First-principles data

We ran DFT-r2SCAN on SrAu2Si (Cmcm) and found that its wavelength of the reflectance dip is 520 nm and its R at the reflectance dip is 40 %.

When AlMnFe₂ (F4̄3m) is calculated with DFT-r2SCAN, the wavelength of the reflectance dip is 450 nm and the R at the reflectance dip is 45 %.

We ran DFT-r2SCAN on Zn₂CaSi₂ (P4/nmm) and found that its wavelength of the reflectance dip is 740 nm and its R at the reflectance dip is 40 %.

We ran DFT-r2SCAN on CoTaY (P4/nmm) and found that its wavelength of the reflectance dip is 520 nm and its R at the reflectance dip is 44 %.

We ran DFT-r2SCAN on ordered LaIn₀.₂Al₀.₈ (P4/mmm) and found that its wavelength of the reflectance dip is 580 nm and its R at the reflectance dip is 54 %.

When InPtRuSc (F4̄3m) is calculated with DFT-r2SCAN, the wavelength of the reflectance dip is 530 nm and the R at the reflectance dip is 43 %.

When Sr4Mg3Rh2 (C2/m) is calculated with DFT-r2SCAN, the wavelength of the reflectance dip is 440 nm and the R at the reflectance dip is 44 %.

We ran DFT-r2SCAN on Ag₄La₃Ba (P4/mmm) and found that its wavelength of the reflectance dip is 690 nm and its R at the reflectance dip is 47 %.

We ran DFT-r2SCAN on Ir₂FeCr (P4/mmm) and found that its wavelength of the reflectance dip is 440 nm and its R at the reflectance dip is 62 %.

We ran DFT-r2SCAN on Al₄Au₃NiLa₂ (P4̄m2) and found that its wavelength of the reflectance dip is 580 nm and its R at the reflectance dip is 48 %.

When PtPd₉Ti₂ (P4/mmm) is calculated with DFT-r2SCAN, the wavelength of the reflectance dip is 450 nm and the R at the reflectance dip is 63 %.

We ran DFT-r2SCAN on CaZrAl4 (F-43m) and found that its wavelength of the reflectance dip is 410 nm and its R at the reflectance dip is 53 %.

We ran DFT-r2SCAN on Ta₄CTe₅ (C2/m) and found that its wavelength of the reflectance dip is 450 nm and its R at the reflectance dip is 37 %.

We ran DFT-r2SCAN on AlMo₂V₃ (P4/mmm) and found that its wavelength of the reflectance dip is 430 nm and its R at the reflectance dip is 54 %.

When AlAg₆Mg₅ (Immm) is calculated with DFT-r2SCAN, the wavelength of the reflectance dip is 690 nm and the R at the reflectance dip is 58 %.

When Y6GeTe2S3 (C2/m) is calculated with DFT-r2SCAN, the wavelength of the reflectance dip is 530 nm and the R at the reflectance dip is 26 %.